DFT results

With HSE06 ΔSCF on r²SCAN+rVV10 geometries, we obtain for a surface Hf atom (bonded to 6 O, and to Cl of the adsorbate; 1.1 Å below the adsorbate-free surface's top heavy atom) beside intact adsorbed HfCl4 on bare monoclinic HfO2(001) (coverage 0.95 per nm²) (remark: its lab check passed, but had no case like this; the surface is metastable, as it has a lower form; partly dissociated, with a bond stretched by over 18%; a bond of the surface opens; less sure for a transition metal in a compound) a Hf 4f7/2 binding energy shift relative to the substrate peak of 0.16 eV.